crystal & case & functional & remark & longitudinal wave velocity along the c axis at constant electric displacement [km/s] \\
\hline
w-ZnO:Cd with Cd at 8.33% of cation sites & (0001) film, -2% biaxial strain, one Zn$_{44}$Cd$_{4}$O$_{48}$ SQS & r2SCAN & not checked against measurements & 6.63 \\
anion-substituted WZ ZnO ([S] = 8.33% of anions) & Zn$_{48}$O$_{44}$S$_{4}$ periodic cell, no epitaxial constraint, relaxed lattice & PBEsol & not checked against measurements & 6.33 \\
cation-deficient wurtzite Zn$_{0.67}$Mg$_{0.33}$O with 4.17% of cation sites vacant to compensate Ge on 4.17% of cation sites & stress-free, Zn$_{28}$Mg$_{16}$Ge$_{2}$O$_{48}$ SQS supercell, one configuration & r2SCAN+rVV10 & not checked against measurements & 6.30 \\
cation-deficient wurtzite ZnO with 2.08% of cation sites vacant to compensate Al on 4.17% of cation sites & stress-free, Zn$_{45}$Al$_{2}$O$_{48}$ SQS supercell, one configuration & r2SCAN & not checked against measurements & 6.41 \\
cation-deficient wurtzite ZnO with 4.17% of cation sites vacant to compensate Zr on 4.17% of cation sites & stress-free, Zn$_{44}$Zr$_{2}$O$_{48}$ SQS supercell, one configuration & PBEsol & not checked against measurements; the gap is narrow, which makes responses unsure & 5.49 \\